formula & space group & system & method & result \\
\hline
CoCu$_{3}$ & #12 & - & DFT-PBEsol & magnetic moment per atom 0.35 Bohr magnetons per atom \\
TiCoAl & #63 & neutral Al vacancy defect (Vac$_{Al}$), calculated in a cell of 36 atoms & DFT-HSE06 & average DOS within approximately ±0.4 eV of the Fermi level 0.421 states/eV per atom \\
Al$_{8}$C$_{3}$N$_{4}$ & #166 & O substituting for N (O$_{N}$) (site 2 of 2), site fraction 1/12 & OFR2 & average DOS within approximately ±0.4 eV of the Fermi level 0.096 states/eV per atom \\
Ba$_{4}$Sn$_{3}$Ge$_{9}$ & #8 & - & MACE-MPA-0 (machine-learned potential) & volume 27.1 Å³/atom \\